Calculations on RbSbBrF3 in P-1 with DFT (r2SCAN) yield an enthalpy of formation of -2.4 eV per atom.

With r2SCAN+U, we obtain for trirutile Cr2MoO6 an enthalpy of formation of -2.2 eV per atom.

With DFT (r2SCAN), we obtain for silver titanium phosphate in R-3c an enthalpy of formation of -2.6 eV per atom.